1. Zn3GaAlS6 [R3m, No. 160]: r²SCAN volumetric mass density 3.768 g/cm³, mean nearest-neighbour distance 2.307 Å, lattice constant a 3.711 Å, c 53.80 Å, mean first-shell distance ⟨R⟩ for the S site 2.406 Å
2. PtIn2 [Fm-3m]: LDA E_form -0.45 eV per atom
3. ZrTiRu [I4mm, No. 107]: HSE12s density of states N(E) averaged over approximately E_F ± 0.2 eV 0.771 states/eV per atom, average Fermi velocity 3.540 10⁵ m/s
4. Ga4In2N2SbAs3 [P1, No. 1]: PET-OMAD-S (machine-learned potential) mean atomic volume 20.6 Å³/atom